When Ga substituting for Hg (site 3 of 3) in Hg3Zn5S6Se2 (P3m1) (1 in 9) is calculated with vdW-DF-cx, the theoretical highest occupied to lowest unoccupied eigenvalue gap is 0.000 eV.
When Ti substituting for Fe (site 2 of 2) in FeSi2 (Cmce) (1 in 8) is calculated with vdW-DF2, the theoretical highest occupied to lowest unoccupied eigenvalue gap is 0.029 eV.
We ran PBEsol on a neutral Si vacancy defect (Vac_Si) (site 7 of 11) in ordered Ge0.0625Si0.9375 (Pmm2) (32-atom cell) and found that its theoretical highest occupied to lowest unoccupied eigenvalue gap is 0.000 eV.
When a neutral interstitial Li atom (Li_i) in GaAl6BN8 (F-43m) (32-atom cell) is calculated with HSE06, the theoretical highest occupied to lowest unoccupied eigenvalue gap is 0.000 eV.
We ran PBEsol on Sn substituting for In (site 2 of 2) in In3GaN4 (I-42m) (16.7% Sn) and found that its theoretical highest occupied to lowest unoccupied eigenvalue gap is 0.000 eV.
When Re at the Li position (Re_Li) in antifluorite Li2O (3.85% Re) is calculated with PBEsol0, the theoretical highest occupied to lowest unoccupied eigenvalue gap is 3.213 eV.
When a 2D sheet of ordered Hf0.5Zr0.5STe is calculated with optB88-vdW, the theoretical highest occupied to lowest unoccupied eigenvalue gap is 0.056 eV.
We ran DD-RSH-CAM on P at the Se position (P_Se) in cesium platinum selenide (Cs2Pt3Se4) (Fmmm) (1 in 16) and found that its theoretical highest occupied to lowest unoccupied eigenvalue gap is 1.395 eV, its cell spin magnetic moment is 1 μB and its maximum local spin moment is 0.210 μB.